Calculated properties

formula	system	theory	remark	ground-state Bader charge of O [e]	net Bader charge of the core-ionized oxygen atom, core-hole charge included [e]
α-cristobalite SiO2(101) with 4.9 single silanols per nm²	surface O atom (bonded to H, and to C of the adsorbate; accepting an H bond from O, donating an H bond to O; 1.2 Å above the adsorbate-free surface's top heavy atom) beside reacted MeCHO (turned into C2H5O2 (with OH from the slab, on Si)), coverage 0.61 per nm²	r²SCAN on r²SCAN+rVV10 geometries	other products may be lower	-1.23	-0.73